{"formula": "MoBO3", "sg": "P-62c", "xc": "DFT-HSE06", "calculated minimum direct band gap [eV]": 3.78}
{"formula": "Na12Si3N8", "sg": "C2", "xc": "DFT-HSE06", "calculated minimum direct band gap [eV]": 1.70}
{"formula": "CuAuAs2Te2", "sg": "P2_1/c", "xc": "DFT-HSE06", "calculated minimum direct band gap [eV]": 0.86}
{"formula": "magnesium zinc antimonide (MgZn3Sb4)", "sg": "P2_1", "xc": "DFT-HSE06", "calculated minimum direct band gap [eV]": 1.15}
{"formula": "Pb7Sb2F20", "sg": "C2/m", "xc": "DFT-HSE06", "calculated minimum direct band gap [eV]": 5.76, "calculated E_gap with SO coupling [eV]": 5.30}
{"formula": "Ba3Sc2IrO9", "sg": "P-3m1", "xc": "DFT-HSE06", "calculated minimum direct band gap [eV]": 2.00, "theoretical density [g/cm³]": 6.72, "formation energy with respect to competing phases [meV atom⁻¹]": -32}
{"formula": "barium copper oxide (BaCuO2)", "sg": "Cmcm", "xc": "r2SCANh", "calculated minimum direct band gap [eV]": 2.48, "calculated E_gap with SO coupling [eV]": 2.47, "theoretical density [g/cm³]": 5.91, "formation energy with respect to competing phases [meV atom⁻¹]": -26}
{"formula": "NaLiMgSiS4", "sg": "Pc", "xc": "DFT-HSE06", "calculated minimum direct band gap [eV]": 4.70}